Compound, Symmetry, Case, Theory, Remark, Surface energy [J/m²]
CaLaSi2(0 0 1) surface, "Cmcm, no. 63", film thickness 16.4 Å, GAM, doubtful: it includes the strain energy of another functional's geometry, 0.96
PuSbTe(1 0 0) surface, "P4/nmm, no. 129", film thickness 10.7 Å, PET-OMat-S (machine-learned potential), -, 0.76
Cd5MgTe6(0 1 0) surface, "Cm, no. 8", film thickness 13.7 Å, r²SCAN+D3(BJ)-ATM, -, 0.36
TaSn2, Fddd, "(010) surface, 9.8 Å film", DFT (PBEsol), -, 1.40
As2Co2La(1 0 1) surface, "I4/mmm, no. 139", film thickness 11.2 Å, WC, doubtful: it includes the strain energy of another functional's geometry, 1.29
GaIr2Ti(1 0 0) surface, "I4/mmm, no. 139", film thickness 6.1 Å, hybrid DFT (HSE06), doubtful: it includes the strain energy of another functional's geometry, 2.84
YSc4N5, C2/m, "(100) surface, 13.9 Å film", DFT (PBEsol), -, 3.07
Y2Pd6B, R-3m, "(10-11) surface, 9.7 Å film", hybrid DFT (HSE06), doubtful: it includes the strain energy of another functional's geometry, 1.24
CaZnSn, Pnma, "(001) surface, 7.9 Å film", HSEsol, doubtful: it includes the strain energy of another functional's geometry, 0.92
wurtzite-derived Mg2SbN3, Cmc21, "(110) surface, 15.4 Å film", HISS+SOC, doubtful: it includes the strain energy of another functional's geometry, 1.92
Ca3RhCu, Pmmn, "(001) surface, 6.5 Å film", hybrid DFT (HSE06), doubtful: it includes the strain energy of another functional's geometry, 0.49
Ca2In2Bi3, C2/m, "(001) surface, 10.5 Å film", DFT (PBEsol), -, 0.45
In3PdSc4(1 1 0) surface, "P4/mmm, no. 123", film thickness 11.6 Å, SevenNet-l3i5 (machine-learned potential), -, 0.75
GaInS2(0 1 0) surface, "P21/m, no. 11", film thickness 11.0 Å, vdW-DF3-opt1, doubtful: it includes the strain energy of another functional's geometry, 0.35
FeLiPtTi(1 1 0) surface, "F-43m, no. 216", film thickness 6.2 Å, r²SCAN+rVV10, doubtful: it includes the strain energy of another functional's geometry, 1.73
In5Pd6Zn(0 1 0) surface, "C2/m, no. 12", film thickness 13.7 Å, DFT (PBEsol), -, 0.94